{"compound": "amorphous In-Ga-Zn-O (In:Ga:Zn = 1:4:1)", "system": "In atom (bonded to 5 O and 1 H; to 5 O without the defect; 2.10 Å from the defect) at interstitial H (charge -1; as H on metal; nearest metals In at 1.9 Å, In at 2.1 Å, Ga at 2.8 Å, In at 3.0 Å and Ga at 3.0 Å)", "method": "r²SCAN", "remark": "not checked against measurements; a learned potential made the glass; usually not the lowest form at this charge; without the cell's charged background, about 0.2 eV higher per unit of positive charge; with the core hole its sign may differ", "initial-state indium 1s core-electron binding energy minus its mean value in the film without defects [eV]": -0.32, "initial-state chemical shift of the In 1s XPS binding energy from the same atom's defect-free value [eV]": -0.19}